Computed values

Crystal  Symmetry  Case  Method  Remark  Result
BiSeTe  No. 12  n-type conduction  HSE06 + SOC  -  highest power factor normalised by the relaxation time at 300 K 13 ×10¹⁰ W/(m K² s); highest power factor normalised by the relaxation time at 600 K 30 ×10¹⁰ W/(m K² s); highest power factor normalised by the relaxation time at 900 K 44 ×10¹⁰ W/(m K² s)
CsBiMo2O8 (cesium bismuth molybdate)  No. 147  -  DFT-r2SCAN  -  average Cs vibrational frequency ω_av 50 cm⁻¹; average Bi vibrational frequency ω_av 96 cm⁻¹; average Mo vibrational frequency ω_av 290 cm⁻¹; average O vibrational frequency ω_av 388 cm⁻¹
Sr2Pt3O9  I23  at 300 K  DFT-r2SCAN  -  phonon frequency at 50% of cumulative κ_lat (grain size 100 nm) 54 cm⁻¹; phonon frequency at 90% of cumulative κ_lat (grain size 100 nm) 151 cm⁻¹
BeTe2Zn  No. 8  -  r2SCAN+rVV10  -  specific heat c_v at 298 K 0.272 J/(g K)
CaIrO6Pt  No. 163  at 300 K  DFT-r2SCAN  -  phonon thermal conductivity along the a axis 17 W/(m K); κ_L,b 17 W/(m K); lattice thermal conductivity along the c axis 4.4 W/(m K)
AlIn2Sb3  No. 119  -  HSE06 + SOC  -  Seebeck coefficient α at 600 K without doping -435 uV/K; Seebeck coefficient α at 900 K without doping -305 uV/K
CoLaNaO6W  No. 4  at 600 K  r2SCAN+U  -  median mean free path of heat-carrying phonons 14 nm; median group velocity v_g of the heat carriers 2.7 km/s; τ_median of heat-conducting phonons 4.4 ps
CaAl2O4 (monocalcium aluminate)  No. 11  Al 2p3/2  DFT-HSE06  -  core-level-to-VBM binding energy difference 70.92 eV
SSe2  No. 4  at 300 K  r2SCAN+rVV10  -  single-grain lattice thermal conductivity κ_l (a axis, 100 nm grain) 0.70 W/(m K); b-axis lattice thermal conductivity of a single 100 nm grain 0.39 W/(m K); lattice thermal conductivity along the c axis within a single 100 nm grain 2.7 W/(m K)
C7H6N4Zn  No. 15  -  r2SCAN+rVV10  -  average Zn vibrational frequency ω_av 199 cm⁻¹; average C vibrational frequency ω_av 868 cm⁻¹; average N vibrational frequency ω_av 741 cm⁻¹; average H vibrational frequency ω_av 1643 cm⁻¹
Ga3AsSe3  Cm  -  r2SCAN and r2SCAN+rVV10  -  total (electronic + ionic) dielectric constant 11.2
NiPt  No. 51  -  DFT-PBEsol  -  ρ (I ∥ a) at 300 K 7.8 μΩ-cm; b-axis resistivity at 300 K 5.9 μΩ-cm; electrical resistivity along the c axis at 300 K 7.8 μΩ-cm
Mg2SnO4  P4122  -  DFT-r2SCAN  signs depend on the cell's orientation  ionic contribution to the Pockels coefficient r41 0.04 pm/V
H10Mn3N4O2S8Sb4  No. 2  -  r2SCAN+rVV10 and PBEsol+U  -  wavenumber ν̃ of the most intense IR line 3505 cm⁻¹; integrated molar absorption coefficient of the strongest IR band 4253 km/mol; total integrated IR intensity 17224 km/mol; highest polar longitudinal optical phonon frequency 3516 cm⁻¹
F2NbS2  No. 2  -  r2SCAN+rVV10  -  largest phonon frequency in the Brillouin zone 598 cm⁻¹; highest longitudinal-optic mode frequency at the Brillouin zone centre 594 cm⁻¹; phonon band center 297 cm⁻¹; Debye temperature from the first moment of the phonon density of states 570 K; largest frequency gap in the phonon band structure 57 cm⁻¹; vibrational energy at 0 K 55.2 meV per atom
BiCu2O2(PO4)  Pnma  at 600 K  DFT-r2SCAN  -  v_median of heat carriers along the axis of largest κ 1.9 km/s; median relaxation time of heat-carrying phonons along the highest-κ direction 0.81 ps